1. gas-phase dissociative electron attachment e⁻ + GaCl2(StBu) → GaCl(StBu)⁻ + Cl: ωB97M-V//ωB97X-D3(BJ) (remark: not checked against measurements) thermodynamic energy threshold E<sub>thr</sub> at 0 K 1.60 eV
2. clean (001) face of TiSi<sub>2</sub> in the C54 structure, O atom (in ClMoO2; bonded to Mo, and to Si and Ti of the surface) of reacted MoO2Cl2 (split into ClMoO2 (on Si and Ti) and Cl (on Ti)), 0.64 nm⁻² coverage: r²SCAN ΔSCF on r²SCAN+rVV10 geometries (remark: its lab check passed, but had no case like this; the thin slab distorts; the surface is metastable, as it has a lower form; other products may be lower) O 1s binding energy (referenced to the Fermi level, calibrated to one measured line) 530.52 eV
3. amorphous InGaO_x (In/Ga = 1/1), Ga atom (bonded to 5 O at 1.84 to 2.06 Å), melt-quench model no. 2, without defects: DFT-r2SCAN (remark: such values missed their lab check; a learned potential made the glass) NQCC C_Q for Ga-71 24.3 MHz, asymmetry parameter of the nuclear quadrupole interaction 0.08
4. clean Al(111), C atom (in C2H5Zn; bonded to 2 H, C and Zn) of reacted ZnEt2 (split into C2H5Zn (on Al) and C2H5 (on Al)), 0.91 nm⁻² coverage: r²SCAN ΔSCF on r²SCAN+rVV10 geometries (remark: its lab check passed, but had no case like this; other products may be lower) C 1s binding energy (referenced to the Fermi level, calibrated to one measured line) 283.32 eV
5. solid Sn(OCH2tBu)2, molecules joined by long bonds, space group P1, 2 formula units per primitive cell: rev-vdW-DF2 ρ 1.582 g/cc, lowest non-acoustic phonon frequency at the Gamma point 35 cm^-1
6. reaction [TaO(OH)<sub>3</sub>(H<sub>2</sub>O)<sub>2</sub>] + C<sub>4</sub>H<sub>7</sub>NO<sub>4</sub> ⇌ [Ta(C<sub>4</sub>H<sub>5</sub>NO<sub>4</sub>)(OH)<sub>3</sub>] + 3 H<sub>2</sub>O in aqueous solution, ligand, in any protonation state: L-aspartate: ωB97M-V/C-PCM//B3LYP-D4 with no outer waters (remark: not checked against measurements, and ωB97M-V/SMD's mean absolute error on binding constants is 8.1 log units) log K at 25 °C 13.2
7. an isolated pair of neutral Sb and Xe atoms, lowest electronic state found, relative to the separate atoms: scalar-relativistic CCSD(T) (remark: not checked against measurements) interaction energy ΔE<sub>int</sub> at 0.8 Å 797.7 eV, interaction energy ΔE<sub>int</sub> at 0.9 Å 510.5 eV, interaction energy ΔE<sub>int</sub> at 1 Å 329.5 eV, interaction energy ΔE<sub>int</sub> at 1.1 Å 217.7 eV, interaction energy ΔE<sub>int</sub> at 1.2 Å 147.9 eV, interaction energy ΔE<sub>int</sub> at 1.3 Å 102.9 eV
8. amorphous SiO<sub>2</sub> surface with an OH density of 4.1 nm⁻², reaction O-H* + Hf(MeCp)2Me(OMe) → O-Hf(MeCp)2Me* + MeOH (Hf(MeCp)2Me(OMe) = methoxo(methyl)bis(methylcyclopentadienyl)hafnium) at a full inhibitor layer of (dimethylamino)trimethylsilane (bound by SiMe3(NMe2) + H* → SiC3H9* + C2H7N; 2.8 per nm²), less one molecule per cell,, 1.45 nm² surface unit cell: r²SCAN+rVV10 (remark: not checked against measurements; an unconfirmed saddle; one patch of a glass that a learned potential made; the slab has a lower form) transition-state energy relative to the separated reactants -0.26 eV, activation energy from the adsorbed state 0.73 eV, inhibitor-induced shift in transition-state energy (inhibited minus uninhibited surface, each at its best site) 0.54 eV
9. an adlayer of CHC on Ru(10-15), 1.35 nm² cell: r²SCAN+rVV10//rev-vdW-DF2 mean energy of formation per adsorbate from CH<sub>4</sub>(g) and H<sub>2</sub>(g) at 8.9 per nm² 2.39 eV
10. an interstitial O2 molecule in amorphous In-Zn oxide (In:Zn = 1:5), at a site beside a void where it rests at charge 0 as a triplet O2 molecule, with O bonded to Zn at 2.35 Å, Zn at 2.46 Å, and O bonded to Zn at 2.43 Å: HSE06 (relaxed in HSE06) (remark: a learned potential made the glass; not checked against measurements, and a related check on crystals missed; one site in one model) E<sub>CBM</sub> - E(0/-2) 0.66 eV, E<sub>CBM</sub> - E(0/-1) 0.74 eV, E<sub>CBM</sub> - E(-1/-2) 0.57 eV
11. amorphous In-Ga-Zn oxide (In:Ga:Zn = 4:1:1), O atom (bonded to 2 In and 1 Ga at 1.84 to 2.32 Å), defect-free, quenched sample 4: DFT-r2SCAN (remark: such values missed their lab check; a learned potential made the glass; the sign means little, as η is near 1) ¹⁷O QCC (C_Q) 3.27 MHz, asymmetry parameter of the nuclear quadrupole interaction 0.93
12. Ni(tmeda)Cl2 adsorbed on Ni/Si-terminated NiSi(010) (axes b < a < c), tmeda: tetramethylethylenediamine: detailed balance with unit sticking on rev-vdW-DF2 (remark: this method missed its lab check on binding energies; some starts fell apart, so it may be short-lived) lg(k<sub>des</sub>/s⁻¹) at T = 200 °C -13.2, lg(k<sub>des</sub>/s⁻¹) at T = 300 °C -7.8, lg(k<sub>des</sub>/s⁻¹) at T = 400 °C -4.1
13. ZrAl3-type Pd3In (I4/mmm), r2SCAN structure: PBEsol + Boltzmann transport with a constant mean free path (remark: the same calculation in r2SCAN missed its lab check) low-field ordinary Hall constant at 295 K for a field applied along the a direction (positive if hole-like) 14.9 ×10⁻¹⁰ m³/C, ordinary Hall coefficient R<sub>0</sub> in the low-field limit (T = 295 K, H ∥ c, negative for electrons) -1.25 ×10⁻¹⁰ m³/C, orientation-averaged normal Hall coefficient at 295 K (low field, negative for n-type conduction) 9.50 ×10⁻¹⁰ m³/C
14. Sb on Se's site in free-standing monolayer 2H-MoSe2: DFT-HSE06 (remark: such sites, shapes and spins missed their lab check) total magnetic moment (spin only) in charge state -1 0.0 μ_B, minimum Sb–Mo distance for defect charge -1 2.74 Å, q<sub>Bader</sub>(Sb), charge state -1 0.02 e
15. gaseous CH2OH⁺, singlet, cation of: hydroxymethyl radical: ωB97X-D3(BJ) Hirshfeld group charge of CH<sub>2</sub> 0.67 e, Hirshfeld group charge of OH 0.33 e
16. dissociation of adsorbed SiC into C* and Si* on Rh(111): harmonic transition-state theory on rev-vdW-DF2 (remark: this method missed its lab check on barriers) lg(k<sub>fwd</sub>/s⁻¹) at 200 °C 10.4, lg(k<sub>fwd</sub>/s⁻¹) at 300 °C 10.8, lg(k<sub>fwd</sub>/s⁻¹) at 400 °C 11.0, 300 °C reverse rate constant per site at unit coverages, log10(k/s⁻¹) 7.1
17. orthorhombic dimolybdenum carbide, r2SCAN-relaxed structure, a < c < b: r²SCAN + Boltzmann transport with a constant mean free path (remark: this method missed its lab check; the bands' parts of the mean Hall coefficient nearly cancel, so unequal scattering could change even its sign) 295 K Hall concentration (unsigned, from the mean Hall coefficient) 5.79 ×10²² cm⁻³, Hall mobility at 295 K divided by the mean free path in nm 1.02 cm²/(V s)
18. O-vacancy defect near the interface of an amorphous Al<sub>2</sub>O<sub>3</sub> film on amorphous InGaZnO<sub>4</sub>, depth in a-Al<sub>2</sub>O<sub>3</sub> = 0.4 Å, relative to interface 2: HISS (remark: one site in one model; a metastable level in HSE06; the same calculation in HSE06 missed its lab check) defect level (+1/0) above E<sub>V</sub> of a-InGaZnO<sub>4</sub> 3.08 eV
19. clean W(110), reaction [CH3S]* + HfCp(NMe2)3 → NMe2* + [CH3S]Hf(C5H5)(NMe2)2 (HfCp(NMe2)3 = (cyclopentadienyl)tris(dimethylamido)hafnium) at a full inhibitor layer of methanethiol (bound by MeSH → CH3S* + ½ H2; 8.1 per nm²), A = 1.48 nm², P = 10 Pa: transition-state theory on rev-vdW-DF2//r²SCAN+rVV10 (remark: not checked against measurements; from a constrained structure, not a true saddle; with estimated vibrations) log10 of the first-order rate constant for reaction of the adsorbed species, in s⁻¹, at 250 °C -45.9
20. layer of adsorbed NH<sub>2</sub> on Si-terminated ZrSi<sub>2</sub>(021) (lattice parameters c < a < b), 0.92 nm² surface supercell: rev-vdW-DF2 Φ(θ = 1.1 nm⁻²) 4.41 eV, mean atoms-in-molecules (Bader) net charge per adsorbate at 1.1 per square nanometre -0.72 e, Φ(θ = 4.4 nm⁻²) 2.98 eV, mean atoms-in-molecules (Bader) net charge per adsorbate at 4.4 per square nanometre -0.76 e, Φ(θ = 6.6 nm⁻²) 2.33 eV, mean atoms-in-molecules (Bader) net charge per adsorbate at 6.6 per square nanometre -0.77 e
21. gaseous RuF5, p = 10 Pa, p(N<sub>2</sub>) = 100 Pa: ωB97M-V//PBE0-D3(BJ) (remark: not checked against measurements; spin-contaminated; a ground state's spin is unsure) log10 of the fraction of formula units in monomeric form at equilibrium at 100 °C -6.2, log10 of the fraction of formula units in monomeric form at equilibrium at 200 °C -3.1, log10 of the fraction of formula units in monomeric form at equilibrium at 300 °C -1.3, log10 of the fraction of formula units in monomeric form at equilibrium at 400 °C -0.1
22. La- and Ta-codoped o-HfO<sub>2</sub> (Pca2₁), La at 6.25% and Ta at 6.25% of the cation sublattice, zero pressure, one Hf<sub>28</sub>La<sub>2</sub>Ta<sub>2</sub>O<sub>64</sub> SQS: r²SCAN+rVV10 average Bader charge of La 2.15 e, average Bader charge of Hf 2.73 e, average Bader charge of Ta 3.03 e, average Bader charge of O -1.36 e
23. a 6-atom Cu cluster on bare TaC(100), unreacted with the surface: DFT-PBEsol (remark: the same calculation in r2SCAN+rVV10 missed its lab check) energy of the heaped or upright form less the flat-lying form -0.17 eV
24. Mn<sub>2</sub>(CO)<sub>10</sub> (solid), molecular crystal, space group C2/c, Z = 2 in the primitive cell: rev-vdW-DF2 ρ 1.941 g/cc, unit cell dimension along the unique axis 6.834 Å, lowest non-acoustic phonon frequency at the Gamma point 19 cm^-1
25. cubic Ca<sub>4</sub>Rh<sub>3</sub>H<sub>12</sub> (Im-3m, cubic), r2SCAN-optimized geometry: r²SCAN with spin–orbit coupling + Boltzmann transport with a constant relaxation time (remark: the same calculation in r2SCAN missed its lab check on Hall coefficients for a constant mean free path; the mean Hall coefficient's sign depends on the scattering that is assumed) initial slope dρ_H/dB of the ordinary Hall resistivity at 295 K (negative if electron-like) 0.393 ×10⁻¹⁰ m³/C
26. Si(111), with one H on each top Si atom, band of the rock of CH3 bonded to N (mixed with the rock of CH3 bonded to C; the lower in wavenumber of 2 such; 6 modes per cell) at the reacting site after the step Si-H* + Hf(NEtMe)4 → Si-Hf(NEtMe)3* + HNEtMe, 1.2 nm² cell: rev-vdW-DF2 (remark: not checked against measurements; the product may have lower forms) surface-normal component of the infrared intensity per cell 11 km/mol
27. gaseous Hf(OMe), name: methoxohafnium: ωB97M-V//ωB97X-D3(BJ) (remark: not checked against measurements; spin-contaminated) vertical ionisation energy (VIE) 6.27 eV
28. gaseous CH3CH(CH3)NCCH2, p = 10 Pa, p(N<sub>2</sub>) = 100 Pa: unimolecular rate theory on PBE0-D3(BJ) (remark: the same calculation in ωB97M-V missed its lab check on main-group rates; faster routes may be missing) log10 of the upper-bound overall first-order rate of one-step unimolecular decomposition in s⁻¹ at 100 °C -11.3, log10 of the upper-bound overall first-order rate of one-step unimolecular decomposition in s⁻¹ at 200 °C -4.8, log10 of the upper-bound overall first-order rate of one-step unimolecular decomposition in s⁻¹ at 300 °C -0.8, log10 of the upper-bound overall first-order rate of one-step unimolecular decomposition in s⁻¹ at 400 °C 1.7, temperature at which the upper bound on the total single-step unimolecular decomposition rate constant reaches 0.01 s⁻¹ 265 °C
29. O interstitial in a stack of monoclinic HfO<sub>2</sub>(010) between two TiN(001) electrodes, interface #2, 2.1 Å from the electrode's outermost atomic layer, 9.4×10¹³/cm²: DFT-r2SCAN (remark: one site in one model; the defect moves or rebonds away from this site; includes another atom's leaving its site; not checked against measurements) formation energy at the Fermi energy of the electrode, using the O<sub>2</sub> molecule as the chemical potential reference -5.87 eV
30. clean monoclinic HfO<sub>2</sub>(-111) slab, surface Hf atom (bonded to 5 O, and to 2 F of the adsorbate; 0.8 Å below the adsorbate-free surface's top heavy atom) beside reacted WF6 (split into F5W (on Hf and O) and F (on Hf)), 0.76 nm⁻² coverage: r²SCAN ΔSCF on r²SCAN+rVV10 geometries (remark: its lab check passed, but had no case like this; its calibration, in a metal, may not carry over; other products may be lower; less sure for a transition metal in a compound) Hf 4f7/2 core-level binding energy (CLBE, from the surface's pre-adsorption vacuum level, aligned to one measured peak) 22.16 eV
31. monolayer of SnSe isostructural with SnS, +1% equibiaxial strain, relaxation seeded with a polar structure: r²SCAN+rVV10 (remark: not checked against measurements) armchair lattice constant 4.526 Å, lattice period along the zigzag axis 4.218 Å, height difference h between the uppermost and lowermost atomic planes 2.90 Å, polar displacement of the metal atoms along the armchair direction 0.400 Å, 2D in-plane polarisation 316 pC/m, effective charge per metal atom averaged over the polar displacement 4.7 e
32. a shorted capacitor of wurtzite GaN (0001) between CoAl(110) electrodes, 8 cation planes thick, CsCl-type CoAl strained to fit the film, abrupt single-domain model, at the interface that the polarization points toward: r²SCAN+rVV10 (remark: not checked against measurements) 2D density of Ga(film)···Co(electrode) close contacts 11.4 per nm², shortest Ga(film)–Co(electrode) distance 2.39 Å, mean contact distance between the film's gallium and the electrode's cobalt atoms 2.61 Å, 2D density of Ga(film)···Al(electrode) close contacts 11.4 per nm², shortest Ga(film)–Al(electrode) distance 2.82 Å, mean contact distance between the film's gallium and the electrode's aluminum atoms 2.85 Å